First-principles data

With HSE06 ΔSCF on r²SCAN+rVV10 geometries, we obtain for a Cl atom (bonded to Si, and to Si of the surface) of intact adsorbed SiMe3Cl on bare Si0.5Ge0.5(100), with buckled dimers (p(2×2)) (coverage 0.82 per nm²) (remark: its lab check passed, but had no case like this; one random arrangement of the alloy; at best metastable, as a reacted form is lower) a Cl 2p3/2 core-level binding energy (CLBE, from the surface's pre-adsorption vacuum level, aligned to one measured peak) of 205.18 eV.
With r²SCAN ΔSCF on r²SCAN+rVV10 geometries, we obtain for a Cl atom (bonded to Ta; 4.2 Å above the adsorbate-free surface's top heavy atom) of intact adsorbed TaCl5 on bare anatase TiO2(101) (coverage 0.86 per nm²) (remark: its lab check passed, but had no case like this) a Cl 2p3/2 core-level binding energy (CLBE, from the surface's pre-adsorption vacuum level, aligned to one measured peak) of 203.83 eV.
With r²SCAN ΔSCF on r²SCAN+rVV10 geometries, we obtain for a Cl atom (bonded to 2 La of the surface) of reacted SiHCl3 (split into Cl2HSi (on La and O) and Cl (on La)) on bare hexagonal La2O3(0001) (coverage 0.83 per nm²) (remark: its lab check passed, but had no case like this; other products may be lower; a little less sure, as it converged slowly) a Cl 2p3/2 core-level binding energy (CLBE, from the surface's pre-adsorption vacuum level, aligned to one measured peak) of 202.38 eV.
Calculations on a Cl atom (bonded to Hf; Cl-Hf 2.33 Å) of intact adsorbed HfCl4 on fluorinated wurtzite ZnO(10-10) with 11.9 F per nm² (at a coverage of 0.75/nm²) with HSE06 ΔSCF on r²SCAN+rVV10 geometries (remark: its lab check passed, but had no case like this; the surface is metastable, as it has a lower form; at best metastable, as a reacted form is lower; a bond of the surface opens) yield a Cl 2p3/2 core-level binding energy (CLBE, from the surface's pre-adsorption vacuum level, aligned to one measured peak) of 205.10 eV.
Calculations on a Cl atom (in Cl5W; bonded to W, and to Zr of the surface; one of 2 alike) of reacted WCl6 (split into Cl5W (on O and Zr) and Cl (on Zr)) on clean m-ZrO2(-111) (at a coverage of 0.75/nm²) with r²SCAN ΔSCF on r²SCAN+rVV10 geometries (remark: its lab check passed, but had no case like this; other products may be lower; less sure, as electrons probably drifted into a level that the hole pulls down) yield a Cl 2p3/2 core-level binding energy (CLBE, from the surface's pre-adsorption vacuum level, aligned to one measured peak) of 204.42 eV.
With PBEsol ΔSCF on r²SCAN+rVV10 geometries, we obtain for a Cl atom (bonded to 4 Cu of the surface) of the adsorbed product of the step WCl5 → WCl4* + Cl* on adsorbate-free Cu(100) (at a coverage of 0.99/nm²) (remark: its lab check passed, but had no case like this; may be in another magnetic state; the product may have lower forms) a Cl 2p3/2 binding energy (referenced to the Fermi level, calibrated to one measured line) of 198.63 eV.
Calculations on a Cl atom (in Cl3Ti; bonded to Ti; accepting an H bond from S; one of 3 alike) of the adsorbed product of the step S-H* + TiCl4 → S-TiCl3* + HCl on Ge(100)-(2×1):H,SH with one of each on every dimer and all SH along the same edge of the row (at a coverage of 0.78/nm²) with r²SCAN ΔSCF on r²SCAN+rVV10 geometries (remark: its lab check passed, but had no case like this; the product may have lower forms; less sure, as electrons probably drifted into a level that the hole pulls down) yield a Cl 2p3/2 core-level binding energy (CLBE, from the surface's pre-adsorption vacuum level, aligned to one measured peak) of 204.15 eV.
With RPBE ΔSCF on r²SCAN+rVV10 geometries, we obtain for a Cl atom (bonded to Si; one of 4 alike) of intact adsorbed Si2Cl6 on adsorbate-free Al(111) (at a coverage of 0.91/nm²) (remark: its lab check passed, but had no case like this; partly dissociated, with a bond stretched by over 18%; at best metastable, as a reacted form is lower; a charge-transfer final state, so the main line may lie higher) a Cl 2p3/2 binding energy (referenced to the Fermi level, calibrated to one measured line) of 199.90 eV.
With HSE06 ΔSCF on r²SCAN+rVV10 geometries, we obtain for a Cl atom (bonded to Ta; Cl-Ta 2.32 Å) of intact adsorbed TaCl5 on bare monoclinic HfO2(-111) (coverage 0.76 per nm²) (remark: its lab check passed, but had no case like this) a Cl 2p3/2 core-level binding energy (CLBE, from the surface's pre-adsorption vacuum level, aligned to one measured peak) of 203.85 eV.
Calculations on a Cl atom (in Cl3Si; bonded to Si; Cl-Si 2.03 Å; one of 4 alike) of the adsorbed product of the step Si2Cl6 → SiCl3* + SiCl3* (SiCl3 = trichlorosilyl) on bare InP (110) substrate (at a coverage of 0.68/nm²) with r²SCAN ΔSCF on r²SCAN+rVV10 geometries (remark: its lab check passed, but had no case like this; the product may have lower forms) yield a Cl 2p3/2 core-level binding energy (CLBE, from the surface's pre-adsorption vacuum level, aligned to one measured peak) of 205.11 eV.
Calculations on a Cl atom (bonded to Ti of the surface; Cl-surface Ti 2.26 Å; one of 2 alike) of reacted GeCl4 (split into Ge (on Si) and 4 × Cl (on Ti)) on bare C54-TiSi2(001) (coverage 0.64 per nm²) with RPBE ΔSCF on r²SCAN+rVV10 geometries (remark: its lab check passed, but had no case like this; the thin slab distorts; the surface is metastable, as it has a lower form; other products may be lower) yield a Cl 2p3/2 binding energy (referenced to the Fermi level, calibrated to one measured line) of 197.96 eV.
Calculations on a Cl atom (no bond to the surface; accepting 3 H bonds from O) of reacted HCl (split into Cl (with no bond to the surface) and H (on O)) on Al2O3(0001) (α phase, hydroxylated, terminal OH: 5.1 nm⁻², bridging OH: 5.1 nm⁻²) (at a coverage of 0.73/nm²) with PBEsol ΔSCF on r²SCAN+rVV10 geometries (remark: its lab check passed, but had no case like this; other products may be lower) yield a Cl 2p3/2 core-level binding energy (CLBE, from the surface's pre-adsorption vacuum level, aligned to one measured peak) of 204.37 eV.